First-principles data

## amorphous In-Zn-O with In:Zn = 1:5, O atom (bonded to 4 Zn; 2.84 Å from the defect) at an O vacancy holding one H (charge -1; as H on metal; the missing O was bonded to 4 Zn; nearest metals Zn at 1.7 Å, Zn at 1.8 Å, Zn at 1.9 Å, Zn at 2.1 Å and Zn at 3.2 Å)
HSE06 on r2SCAN geometries results
remark: such values missed their lab check; a learned potential made the glass; it may ionize in a larger cell; metals trap two of the electrons, and in HSE06 such forms are almost never as stable as charge +1
¹⁷O quadrupole coupling constant (C_Q): -3.24 MHz

## Ir monomer at an A step (square microfacet) on Hf(0001)
r2SCAN+rVV10 results
remark: this method missed its lab check on barriers; the program warned about an electronic state; the slab's magnetism may be an artefact
activation energy for hopping down over the step edge, starting at the upper edge: 0.831 eV
step-edge exchange barrier for downward transport, referenced to the adatom at the upper edge: 0.677 eV

## Ti(CH3NCH2)(N(CH3)2) adsorbed on Si/Ti-terminated Ti5Si3(0001)
rev-vdW-DF2 results
remark: this method missed its lab check; the program warned about an electronic state
E_form using solid Ti and CH4, NH3 and H2 gases as references: 0.12 eV

## Cl at an interstitial site in amorphous In-Ga oxide (In:Ga = 1:2 at. ratio), at a site where it rests at charge -1 as a chloride ion, with Cl bonded to In at 2.50 Å, In at 2.77 Å, Fermi level at the conduction band minimum, against ½Cl2
r2SCAN results
remark: a learned potential made the glass; not checked against measurements; one site in one model; includes a lasting rearrangement of the glass
formation energy in charge state -1: -0.56 eV

## clean m-HfO2(001), surface Hf atom (bonded to 6 O; 0.8 Å below the adsorbate-free surface's top heavy atom) beside intact adsorbed SiH4, coverage 0.95 per nm²
r2SCAN ΔSCF on r2SCAN+rVV10 geometries results
remark: its lab check passed, but had no case like this; the surface is metastable, as it has a lower form; at best metastable, as a reacted form is lower; a bond of the surface opens; less sure for a transition metal in a compound
Hf 4f7/2 CLS relative to the substrate component: 0.12 eV
initial-state contribution to the Hf 4f7/2 core-level shift relative to the substrate peak: -0.04 eV
final-state contribution to the Hf 4f7/2 core-level shift relative to the substrate peak: 0.16 eV

## reaction SiF* → F* + Si* on Si-terminated tetragonal WSi2(112) precovered with 16.9 Si per nm², 1.24 nm² cell
r2SCAN+rVV10//rev-vdW-DF2 results
remark: the same calculation in rev-vdW-DF2 missed its lab check on clean surfaces' barriers; the layer has a lower arrangement that the search missed; the surface itself rearranges; counts from the reactant's rearranged layer
difference in gas-referenced transition-state energy between the covered and clean surfaces (covered − clean): 0.05 eV

## the aqueous reaction HF + GeH(GeH3)(SiH3)2 → GeF(GeH3)(SiH3)2 + H2, undissociated molecules at 1 mol/L in pure water, no explicit solvent
LC-ωPBE-D3(BJ)/SMD//B3LYP-D4 results
remark: checked against only a few measurements; the continuum hydrates HF too weakly
free-energy change ΔG from reactants to products at 25 °C: -12.1 kJ mol⁻¹

## (0001)-oriented 4H-SiC in which every outermost silicon atom carries one hydrogen atom, etch step (*C)3Si• + SF6(g) → (*C)3SiF + SF5(g) (the dangling bond taking F from SF6), 0.98 nm² cell
transition-state theory on r2SCAN+rVV10 results
remark: this method missed its lab check on barriers; on the hexagonally stacked one of this polytype's two terraces; semilocal DFT tends to lower or remove radicals' barriers
log base 10 of the number of barrier crossings per second per open site from the gas at 25 °C and 1 Torr: 2.8
log base 10 of the number of barrier crossings per second per open site from the gas at 250 °C and 1 Torr: 3.2
log base 10 of the number of barrier crossings per second per open site from the gas at 600 °C and 1 Torr: 3.6
log10 of the rate constant in s⁻¹ for passage from the adsorbed state through the TS at 25 °C: 11.1
log10 of the rate constant in s⁻¹ for passage from the adsorbed state through the TS at 250 °C: 12.1

## C2H6 on hydroxylated bixbyite In2O3(111) with 3.4 bridging OH per nm², coverage 0.56 per nm², intact
r2SCAN+rVV10 results
surface deformation energy: 0.00 eV
distortion energy of the adsorbate, E_dist,ads: 0.01 eV
adsorbate-surface interaction energy E_int at the adsorbed geometry: -0.40 eV
nonlocal vdW term of the adsorption energy: -0.22 eV

## vapor-phase conversion of IrCl(CO)3 to Ir((CH3)3CNH)(CO)3 by protonolysis with (CH3)3CNH2 (byproduct HCl)
collision-limit rate theory on r2SCAN-D4//ωB97X-D3(BJ) results
remark: the same calculation in ωB97M-V missed its lab check on rates; no saddle was found, and the real rate may be far lower
log10 k∞ at 100 °C (upper limit, k∞ in cm³ molecule⁻¹ s⁻¹): -22.2
log10 k∞ at 200 °C (upper limit, k∞ in cm³ molecule⁻¹ s⁻¹): -19.9
log10 k∞ at 300 °C (upper limit, k∞ in cm³ molecule⁻¹ s⁻¹): -18.3
log10 k∞ at 400 °C (upper limit, k∞ in cm³ molecule⁻¹ s⁻¹): -17.2

## hydroxylated anatase TiO2(001), with 4.7 terminal OH per nm², Ti atom (in I2Ti; bonded to 2 I, and to 2 O of the surface) of the adsorbed product of the step O-H* + O-TiI3* → (O)2TiI2* + HI (earlier: TiI4 binds at O-H and loses I as HI), coverage 0.78 per nm²
r2SCAN ΔSCF on r2SCAN+rVV10 geometries results
remark: not checked against measurements; the real surface's full reconstruction is left out; the product may have lower forms; less sure for a transition metal in a compound
core-level Ti 2p3/2 binding-energy shift (relative to Ti bonded to 4 I in gaseous titanium tetraiodide): -0.61 eV
initial-state part of the Ti 2p3/2 shift (relative to Ti bonded to 4 I in gaseous titanium tetraiodide): -0.12 eV
final-state (screening) part of the Ti 2p3/2 shift (relative to Ti bonded to 4 I in gaseous titanium tetraiodide): -0.49 eV

## IrAl in Pm-3m, Ta migration by the vacancy mechanism, on Ir's site, paired with a vacancy of Ir
RPBE on r2SCAN geometries results
remark: the same calculation in r2SCAN missed its lab check; an upper bound
activation energy of diffusion at a fixed vacancy concentration: 4.28 eV

## ruthenium aluminide in Pm-3m, C–C interstitial–interstitial complex, CsCl type structure, 108-site supercell, 5.24 Å apart, sharing no host neighbours, each C beside 2 Al and 4 Ru
r2SCAN results
remark: not checked against measurements
pair binding energy (positive when binding is favorable): -0.052 eV

## rhombohedral BTO, Si replacing Ba
r2SCAN with HSE06 band edges results
remark: the host's gap is unsure
trap level Et − Ev (2+/0): 3.14 eV
trap depth Ec − Et (2+/0): 0.82 eV

## gas-phase dissociative ionization e⁻ + Si(NMe2)3(NEtMe) → Si(NMe2)2(NEtMe) + NMe2⁺ (rearranged) + 2 e⁻
PBE0-D3(BJ)//ωB97X-D3(BJ) results
remark: not checked against measurements
thermodynamic threshold energy at 0 K: 9.90 eV

## amorphous Si2N2O, reaction Si-N + H2S → Si-SH + H-N of one molecule with one Si-N bond, at one 1.69 Å bond picked as typical, with the attacked Si bonded to 3 N and 1 O, and the leaving N to 3 Si at angles of 121° and 139° to the bond
rev-vdW-DF2 on r2SCAN+rVV10 geometries results
remark: the same calculation in r2SCAN+rVV10 missed its lab check on reaction energies; a learned potential made the glass; other bonds change too; the attacked bond doesn't fully break
energy of reaction from the separated gas molecule and glass, negative when energetically favored: 1.81 eV

## the reaction Hf(MeCp)2* + H* → Hf(MeCp)* + MeCpH* on Si-terminated HfSi(210) (axes b < c < a), MeCpH: 1-methylcyclopentadiene
harmonic transition-state theory on r2SCAN+rVV10//rev-vdW-DF2 results
remark: the same calculation in rev-vdW-DF2 missed its lab check on barriers; a lower minimum lies just before the saddle; only an estimate, as no saddle converged
log10 of the forward rate constant in site⁻¹ s⁻¹ at 200 °C and unit coverages: 4.8
log10 of the forward rate constant in site⁻¹ s⁻¹ at 300 °C and unit coverages: 6.3
log10 of the forward rate constant in site⁻¹ s⁻¹ at 400 °C and unit coverages: 7.3

## (101) surface of α-cristobalite SiO2 with 4.9 Q³ silanols/nm², band of the Si-O stretch of O bonded to Mg and Si (the lower in wavenumber of 2 such; one mode per cell) at the reacting site before the step Mg-O-H* + Hf(NMe2)4 → Mg-O-Hf(NMe2)3* + HNMe2 (earlier: MgCp2 binds at O-H and loses Cp as CpH, then H2O replaces the grafted group's Cp with OH, releasing CpH), 1.6 nm² cell
rev-vdW-DF2 results
remark: such values missed their lab check in r2SCAN+rVV10; other bonds also changed, which the equation doesn't show
harmonic vibrational wavenumber ν̃: 1017 1/cm

## aqueous-phase reaction between SiHF(SiH3)2 and NH2OH forming SiHF(ONH2)(SiH3) and SiH4, undissociated molecules at 1 mol/L in pure water, no explicit solvent
ωB97M-V/C-PCM//B3LYP-D4 results
remark: checked against only a few measurements
free-energy change ΔG from reactants to products at 25 °C: -103.4 kJ mol⁻¹

## amorphous MgSiO3, reaction Si-O + HCl → Si-Cl + H-O of one molecule with one Si-O bond, lowest found in a search over such bonds
PBE0-D3(BJ) on r2SCAN+rVV10 geometries results
remark: the same calculation in r2SCAN+rVV10 missed its lab check on reaction energies; a learned potential made the glass; the search is unsure in glasses with a metal
energy of reaction from the separated gas molecule and glass, negative when energetically favored: 0.10 eV

## rearranged clean β-Si3N4(0001) + 12.0 H(ads) per nm², reaction 1/2 H2(g) → H(surface), 1.50 nm² cell
rev-vdW-DF2//r2SCAN+rVV10 results
remark: not checked against measurements; a rebuilt layer, which a real surface needn't reach; its edge-sharing tetrahedra may be unusually reactive
mean differential reaction energy over the range from zero to this coverage: -1.17 eV
average reaction energy from 9.3 per nm² to this coverage: -1.21 eV

## tetragonal BaTiO3 (001) (space group P4mm) grown on SrO-terminated SrRuO3(001) and capped by SrO-terminated SrMoO3(001), in short circuit, 17 cation planes thick, ending in TiO2, cubic perovskite SrRuO3 and cubic perovskite SrMoO3 strained to fit the film, abrupt single-domain model, polarized away from the top interface, planes counted from the interface that the polarization points away from
r2SCAN+rVV10 results
remark: not checked against measurements
cation ⟨q_Bader⟩ in cation layer 1: 2.29 e
cation ⟨q_Bader⟩ in cation layer 2: 1.56 e
cation ⟨q_Bader⟩ in cation layer 3: 2.29 e
cation ⟨q_Bader⟩ in cation layer 4: 1.56 e
cation ⟨q_Bader⟩ in cation layer 5: 2.29 e
cation ⟨q_Bader⟩ in cation layer 6: 1.56 e

## zinc-blende GaAs in F-43m, Si on Ga's site next to Zn on Ga's site, charge 0, atom: Zn with 4 As at 2.43 to 2.48 Å, part of the defect
HSE06 ΔSCF on r2SCAN geometries results
remark: such values missed their lab check, which had only other elements; one k-point can split like atoms by about 0.3 eV
Zn 2p binding energy minus that of zinc substituting for gallium in charge state -1: 0.30 eV

## the 180° domain wall on (110) in polar orthorhombic (Pca21) Zr0.75Hf0.25O2, with the tetragonal pattern kept and the polar layers shifted by half a cell, cations ordered with one Hf in each 12-atom cell
PBEsol results
remark: not checked against measurements
polarization step across the wall, oxygen staying in its cation tetrahedron: 108.9 μC/cm²

## pristine (111) facet of Ni, ordered monolayer of the thiol C12H10S (R-SH → RS* + ½ H2, R = biphenyl-4-yl), 4.81 molecules per nm², 2 per cell
optB88-vdW on rev-vdW-DF2 geometries results
remark: this kind of calculation missed its lab check; such changes were mostly too negative; noisy by about 0.05 eV
coating-induced work function change: -1.97 eV

## Ge(100)(2×1) with 0.5 ML OH and 0.5 ML H paired on each dimer, with OH confined to one side of the row, surface O atom (bonded to 2 H and Ge; donating an H bond to Br, donating an H bond to O; level with the adsorbate-free surface's top heavy atom) beside reacted HBr (split into Br (with no bond to the surface) and H (on O)), coverage 0.78 per nm²
HSE06 ΔSCF on r2SCAN+rVV10 geometries results
remark: its lab check passed, but had no case like this; other products may be lower
O 1s binding energy (referenced to the vacuum level of the adsorbate-free surface, calibrated to one measured line): 538.08 eV

## vapor-phase protonolysis of Ir(acac)(cod) with HCOOH, yielding Ir(HCOO)(cod) + 4-hydroxypent-3-en-2-one, Hacac: acetylacetone (enol), acac: acetylacetonate, cod: 1,5-cyclooctadiene
r2SCAN-D4//ωB97X-D3(BJ) results
remark: the same calculation in ωB97M-V missed its lab check on activation energies; the saddle lies below the separated products
enthalpy of the singlet transition state relative to the separated reactants at 298 K: -15.1 kJ mol⁻¹

## amorphous In-Ga-Zn oxide (In:Ga:Zn = 3:2:1), O atom (neighbours Ga at 1.83 Å (which has 4 O), Zn at 2.13 Å (6 O), In at 2.23 Å (5 O), In at 2.29 Å (6 O)), defect-free, quenched sample 5, 1 eV broadening, energy scale calibrated to ZnO's measured peak
r2SCAN with half a core hole results
remark: such values missed their lab check; a learned potential made the glass
oxygen K-edge XAS onset (0.25 Mb cross-section threshold): 531.95 eV
spectral centroid Ec of the oxygen K-edge absorption in the range 528 to 548 eV: 538.59 eV
O K-edge XAS peak position (1st of 2 peaks): 535.1 eV
energy position of oxygen K-edge XANES peak 2 of 2: 536.6 eV

## one bromine atom on free-standing monolayer hexagonal BN with a six-atom pore (one missing hexagon), where it lands
HSE06-D3(BJ) on r2SCAN+rVV10 geometries results
net spin magnetisation: 1 μB
theoretical gap between the highest occupied and lowest unoccupied states at Γ for a sheet supercell of 66 atoms: 2.08 eV

## (2×1)-reconstructed Si(100) surface with each dimer atom capped by a single I, etch step (*Si)2(*SiI)SiI + NH3(g) → (*Si)2(*SiI)Si(NH2) + HI(g) (NH3 replacing I), 1.18 nm² cell
HSE06-D3(BJ)//r2SCAN+rVV10 with a ωB97M-V cluster correction results
remark: not checked against measurements; includes the strain of a crowded layer
reactant adsorption energy (negative if bound): -0.13 eV
E_rxn (non-interacting products minus non-interacting reactants): 0.38 eV
reaction energy from separated reactants to adsorbed products: 0.13 eV
desorption energy of the gas-phase product: 0.25 eV

## hafnium disilicide in Cmcm, vacancy–N complex (V_Si–N_i), vacancy on the 4c Si site whose nearest neighbor is Si at 2.58 Å, in a hole beside the vacant site
RPBE results
remark: not checked against measurements
formation energy relative to that of off-center N on Si's site, at the 4c Si site whose nearest neighbor is Si at 2.58 Å: -0.13 eV
formation energy relative to the most stable N site in the extreme Hf-rich limit, where a native defect has zero formation energy: 1.03 eV
formation energy relative to the most stable N site in the extreme Si-rich limit, where a native defect has zero formation energy: 2.31 eV
defect formation energy relative to the lowest-energy N site, with chemical potentials halfway between their extremes: 1.03 eV

## polar orthorhombic Hf0.5Zr0.5O2 (space group 29) with cation-site Mg at 6.25% and compensating O vacancies on 3.12% of the O sublattice, (111) film at +2% biaxial strain, one quasi-random Hf15Zr15Mg2O62 cell, lowest unconstrained path found for polarization reversal in 32 formula units
r2SCAN results
remark: not checked against measurements
transition-state energy for polarization switching, relative to the initial polar state: 12.6 meV per formula unit